Computed values

monoclinic mercury(II) cyanamide (P2₁/c, No. 14), Ge_{N} (3-fold site), 1/16 substitution by rVV10 → energy of substitution 0.65 eV
Ti3Pt (Pm-3n), Bi substituting for Ti, 1 in 24 by r2SCAN+SOC → energy of substitution 1.36 eV
cubic YAg₅ (F-43m, No. 216), In_{Ag} (6-fold site), 1/20 substitution by hybrid DFT (HSE06) → energy of substitution -0.47 eV
rhombohedral SrPdF₆ (R-3, No. 148), S_{F}, 1/24 substitution by DFT-PBEsol → energy of substitution 3.49 eV
triclinic Hf₅Ti₂C₇ (P-1, No. 2), Na_{Hf} (site 3 of 3), 1/10 substitution by BLYP (remark: doubtful: it includes the strain energy of another functional's geometry) → energy of substitution 6.19 eV
monoclinic HfTaS₂Se₂ (Cm, No. 8), Bi_{Se} (next to 3 Ta), 1/12 substitution by PET-OMAD-S (machine-learned potential) (remark: doubtful: it includes the strain energy of another functional's geometry) → energy of substitution 2.04 eV
InGaZnO4 (R3m), Au substituting for Zn, 1 in 4 by mBEEF (remark: doubtful: it includes the strain energy of another functional's geometry) → energy of substitution 5.10 eV
trigonal Zr₂Pt₂SSe₇ (P3m1, No. 156), Sb_{Se} (site 3 of 7), 1/21 substitution by r2SCAN+D3(BJ) → energy of substitution 2.64 eV
triclinic Rb₂CuTaSe₄ (P-1, No. 2), Cd_{Cu}, 1/4 substitution by r2SCAN+rVV10 (remark: doubtful: it includes the strain energy of another functional's geometry) → energy of substitution 1.29 eV
orthorhombic Pt₂Al (Pnma, No. 62), Ga_{Pt} (site 1 of 2), 1/16 substitution by DFT-PBEsol → energy of substitution 0.24 eV
cubic Ce₃AlN (Pm-3m, No. 221), Pb_{Al}, 1/7 substitution by DFT-PBEsol → energy of substitution -0.81 eV
trigonal Ni₂In₂Bi (P3m1, No. 156), Si_{Bi}, 1/6 substitution by DFT-PBEsol (remark: doubtful) → energy of substitution -0.72 eV
Pd6S (P-31c), Pt substituting for Pd, 1 in 36 by hybrid DFT (HSE06) (remark: doubtful: it includes the strain energy of another functional's geometry) → energy of substitution 0.23 eV
trigonal In₂GaAs₂Sb (P-3m1, No. 164), Si_{Ga}, 1/4 substitution by DFT-PBEsol → energy of substitution 0.34 eV
FrRb2Ag3As2 (R-3m), Se substituting for As, 1 in 8 by DFT-PBEsol (remark: doubtful) → energy of substitution -0.34 eV
orthorhombic Sr₅Sn₃ (Fmmm, No. 69), Si_{Sn} (8-fold site), 1/12 substitution by r2SCAN+D3(BJ) → energy of substitution 1.31 eV